Simulation summary

formula & space group & method & remark & cell volume per atom [Å³/atom] \\
\hline
ZrSnSe$_4$ & Cmc2$_1$ & PET-MAD-S 1.6+D3(BJ) (machine-learned potential) & - & 27 \\
Ba$_2$Sc$_2$O$_2$Te$_3$ & C2/m & SevenNet-0 (machine-learned potential) & - & 27 \\
NiAu$_4$Ag & P4/mmm & r2SCAN+rVV10 & - & 16 \\
Sb$_2$Te$_2$SeS & P-1 & PET-OMAD-S+D3(BJ) (machine-learned potential) & - & 26 \\
MgZr2Mo & P4/mmm & r2SCAN+SOC & - & 21 \\
TiTa$_5$Pt$_2$ & P-4m2 & HSE06 & - & 17 \\
CoAu5InSn & Pm & r2SCAN & doubtful & 18 \\
BaCu & R-3m & PBEsol & - & 33 \\
W$_4$Mo$_2$C$_3$ & Cm & MACE-MPA-0 (machine-learned potential) & - & 13 \\
VPd$_5$ & Cmmm & SevenNet-0 (machine-learned potential) & - & 15 \\
AlInN$_2$ & P4/mmm & LDA & - & 11 \\
Au$_4$C$_6$Se$_5$S & P1 & PBEsol & - & 19 \\